Ag3 Nb1 S4 [P4̄3m]
functional: vdW-DF
ΔHf: -0.62 eV per atom

Hf1 Zr2 [P6/mmm]
functional: PET-OMat-S (machine-learned potential)
lowest optical phonon frequency at Γ (imaginary shown as negative): 85.33 cm^-1

Hg4Zn2S3Se3 [P3m1]
functional: HISS
calculated electronic band gap: 0.82 eV

Ga1 O4 Sc1 Zn1 [R3m], +1.5% biaxial (0001) strain at constant perpendicular cell length
functional: HISS
calculated electronic band gap: 5.04 eV

Ir1 Mg1 Ta1 Zn1 [F4̄3m]
functional: DFT (PBEsol)
ΔHf: -0.30 eV per atom

Ga2Al5InN8 [Pm]
functional: DFT (r2SCAN)
ΔHf: -1.17 eV per atom

As1 Cs1 K1 Li4 P1 [Pmm2]
functional: PBEsol+D3(BJ)
CBM effective mass: 0.29 m_e

Co4 Ni1 Pt3 [C222]
functional: DFT (r2SCAN)
magnetic moment: 1.23 μB/atom

As1 Rh1 Se1 [Pca2₁], using the RhAsS cell parameters
functional: DFT-LDA
calculated electronic band gap: 0.90 eV

La6Sc2SO [Fm-3m]
functional: DFT (r2SCAN)
ρ: 5.259 g cm⁻³
average distance from each atom to its closest neighbor: 2.814 Å
lattice constant a: 10.71 Å
average bond length from O to its 6 closest atoms: 2.535 Å
average bond length from S to its 6 closest atoms: 2.818 Å

LaGa6AlN8 [P-42m]
functional: DFT (r2SCAN)
lowest optical phonon frequency at Γ (imaginary shown as negative): 95.77 cm^-1
isotropic average of the lattice thermal conductivity tensor at 300 K: 20.96 W/mK
κL perpendicular to c at 300 K: 24.85 W/mK
κL along the c axis at 300 K: 13.19 W/mK
κl,avg (300 K, no isotope scattering): 21.66 W/mK

N2 Nb1 Ta1 [Pmm2]
functional: DFT (PBEsol)
remark: without LO-TO splitting
maximum zone-center phonon frequency (no LO-TO splitting): 595 cm^-1

Hg1 Mg3 Te4 [R3m]
functional: hybrid DFT (HSE06)
calculated electronic band gap: 1.46 eV

C6 Mo3 Nb1 Ta2 [P3̄m1]
functional: DFT (PBEsol)
electronic DOS in a window of about ±0.4 eV centered on the Fermi energy: 0.453 states/eV per atom
G_Hill: 200.4 GPa
Hill Young's modulus EH: 504.0 GPa
elastic stiffness c11: 594.9 GPa
elastic stiffness c12: 205.2 GPa
elastic stiffness c13: 241.4 GPa

Ag1 Al3 Cu2 Sc1 Zr2 [Amm2]
functional: DFT (PBEsol)
lowest optical phonon frequency at Γ (imaginary shown as negative): 119.8 cm^-1
λ: 0.377
electronic mean free path at T = 300 K: 4.165 nm

ScHf2Rh3 [P4/mmm]
functional: hybrid DFT (HSE06)
volume: 17.0 Å^3/atom